orthorhombic Ni3Sc2Si5 [Cmc2_1, orthorhombic]; r²SCAN; theoretical band gap 0.00 eV
RbK2TiBr6 [P1]; r2SCAN+U+rVV10; theoretical band gap 1.78 eV